First-principles data

We ran r2SCAN on a neutral vacant Al site (Va_Al) in tetragonal SrMgIn2Al (space group I-4m2) (25-atom supercell) and found that its mean radial displacement of the defect's first coordination shell (positive outward) is -0.051 Å and its maximum change in position of a host atom is 0.052 Å.

We ran r2SCAN on a neutral P vacancy (site 2 of 4) in Ga3Al3N2P4 (space group Pm) (24-atom cell) and found that its mean radial displacement of the defect's first coordination shell (positive outward) is -0.191 Å and its maximum change in position of a host atom is 0.514 Å.

When a neutral Au antisite on the Ag site (Au_Ag) in hexagonal Au3Ag2Bi3 (space group P63/mcm) (32-atom supercell) is calculated with r2SCAN, the mean radial displacement of the defect's first coordination shell (positive outward) is -0.019 Å and the maximum change in position of a host atom is 0.044 Å.

We ran r2SCAN on a neutral vacant La site (Va_La) (14-fold site) in trigonal La9In3C2 (space group P-3m1) (28-atom supercell) and found that its mean radial displacement of the defect's first coordination shell (positive outward) is 0.137 Å and its maximum change in position of a host atom is 0.394 Å.

We ran PBEsol on a neutral Cu antisite on the Mn site (Cu_Mn) in L21 MnCu2Al (32-atom supercell) and found that its mean radial displacement of the defect's first coordination shell (positive outward) is -0.010 Å and its maximum change in position of a host atom is 0.010 Å.

We ran PBEsol on a neutral Ga vacancy (site 4 of 6) in InGa6Sb7 (space group P1) (28-atom cell) and found that its mean radial displacement of the defect's first coordination shell (positive outward) is -0.338 Å and its maximum change in position of a host atom is 0.408 Å.

We ran r2SCAN on a neutral vacant N site (Va_N) in rhombohedral Hf6NO (space group R-3) (32-atom supercell) and found that its mean radial displacement of the defect's first coordination shell (positive outward) is 0.018 Å and its maximum change in position of a host atom is 0.063 Å.

When a neutral vacant Ta site (Va_Ta) (site 1 of 3) in monoclinic Ta3W3Mo (space group Cm) (28-atom supercell) is calculated with r2SCAN (remark: doubtful: the result may have an error that comes from the set-up or the analysis), the mean radial displacement of the defect's first coordination shell (positive outward) is -0.021 Å.

We ran r2SCAN on a neutral vacant N site (Va_N) in tetragonal ordered Zr0.5Ti0.5N (space group I41/amd) (32-atom supercell) and found that its mean radial displacement of the defect's first coordination shell (positive outward) is 0.050 Å and its maximum change in position of a host atom is 0.099 Å.

We ran r2SCAN on a neutral vacant Al site (Va_Al) (site 1 of 6) in tetragonal PtNi2Cu3Al6 (space group P4mm) (48-atom supercell) and found that its mean radial displacement of the defect's first coordination shell (positive outward) is -0.064 Å and its maximum change in position of a host atom is 0.220 Å.

When a neutral vacant O site (Va_O) (next to 2 Ru) in tetragonal Ba2TiRuO6 (space group P4/mmm) (40-atom supercell) is calculated with r2SCAN, the mean radial displacement of the defect's first coordination shell (positive outward) is 0.005 Å and the maximum change in position of a host atom is 0.098 Å.

We ran r2SCAN on a neutral vacant Sc site (Va_Sc) in trigonal CaScCu2Ge2 (space group P-3m1) (24-atom supercell) and found that its mean radial displacement of the defect's first coordination shell (positive outward) is -0.076 Å and its maximum change in position of a host atom is 0.112 Å.

When a neutral As antisite on the Al site (As_Al) (site 5 of 6) in monoclinic Al6AsSb5 (space group Cm) (48-atom supercell) is calculated with HSE06, the mean radial displacement of the defect's first coordination shell (positive outward) is 0.115 Å and the maximum change in position of a host atom is 0.247 Å.

We ran r2SCAN on a neutral vacant N site (Va_N) (site 1 of 3) in monoclinic Ti6N5 (space group C2/m) (33-atom supercell) and found that its mean radial displacement of the defect's first coordination shell (positive outward) is 0.044 Å and its maximum change in position of a host atom is 0.063 Å.

We ran r2SCAN on a neutral Si antisite on the Ni site (Si_Ni) (next to 5 Si and 3 V) in rhombohedral VNi2Si3 (space group R3m) (24-atom supercell) and found that its mean radial displacement of the defect's first coordination shell (positive outward) is 0.032 Å and its maximum change in position of a host atom is 0.441 Å.

When a neutral Se vacancy in KFeSSe (space group P2) (32-atom cell) is calculated with r2SCAN, the mean radial displacement of the defect's first coordination shell (positive outward) is 0.370 Å and the maximum change in position of a host atom is 0.392 Å.

We ran r2SCAN on a neutral La vacancy in Mg5LaAg4 (space group P4/mmm) (40-atom cell) and found that its mean radial displacement of the defect's first coordination shell (positive outward) is 0.005 Å and its maximum change in position of a host atom is 0.236 Å.

We ran r2SCAN on a neutral vacant As site (Va_As) in orthorhombic In4NP2As (space group Amm2) (32-atom supercell) and found that its mean radial displacement of the defect's first coordination shell (positive outward) is -0.263 Å and its maximum change in position of a host atom is 0.529 Å.

We ran r2SCAN on a neutral vacant C site (Va_C) (site 1 of 4) in orthorhombic Ta2TiC3 (space group Pmmm) (48-atom supercell) and found that its mean radial displacement of the defect's first coordination shell (positive outward) is 0.081 Å and its maximum change in position of a host atom is 0.090 Å.

We ran r2SCAN on a neutral vacant In site (Va_In) (next to 1 Ge and 5 S) in tetragonal In4GeS3 (space group I4/mmm) (32-atom supercell) and found that its mean radial displacement of the defect's first coordination shell (positive outward) is 0.169 Å and its maximum change in position of a host atom is 0.199 Å.

We ran PBEsol on a neutral Zn vacancy (site 2 of 2) in BeCd3Zn2Te6 (space group P1) (24-atom cell) and found that its mean radial displacement of the defect's first coordination shell (positive outward) is -0.203 Å and its maximum change in position of a host atom is 0.280 Å.

When a neutral Co vacancy (16-fold site) in HfCo5 (space group F-43m) (24-atom cell) is calculated with r2SCAN, the mean radial displacement of the defect's first coordination shell (positive outward) is 0.013 Å and the maximum change in position of a host atom is 0.032 Å.

We ran rVV10 on a neutral Se vacancy (site 7 of 8) in TiSn2PtSe8 (space group P1) (24-atom cell) and found that its mean radial displacement of the defect's first coordination shell (positive outward) is 0.117 Å and its maximum change in position of a host atom is 0.284 Å.

We ran r2SCAN on a neutral vacant In site (Va_In) in cubic MgIr2In (space group Fm-3m) (32-atom supercell) and found that its mean radial displacement of the defect's first coordination shell (positive outward) is -0.104 Å and its maximum change in position of a host atom is 0.104 Å.